Simulation summary

## the reaction Ir(acac)3(g) + 3/4 CH3OH(g) → Ir(s) + 3 Hacac(g) + 3/4 CO(g), Hacac: acetylacetone (enol), acac: acetylacetonate
ωB97M-V with measured sublimation enthalpies results
remark: this method missed its lab check
reaction enthalpy at 298 K: -0.30 eV

## the reaction HCOOH* → HCOO* + H* on Rh(111) precovered with 1.3 (Cp) per nm², 1.57 nm² cell
harmonic transition-state theory on optB88-vdW//rev-vdW-DF2 results
remark: the same calculation in rev-vdW-DF2 missed its lab check on clean surfaces' barriers
log10 k_fwd (s⁻¹) at 200 °C: 11.7
log10 k_fwd (s⁻¹) at 300 °C: 11.9
log10 k_fwd (s⁻¹) at 400 °C: 12.1
base-10 logarithm of the per-site reverse rate constant in s⁻¹ at 300 °C and unit coverages: 5.0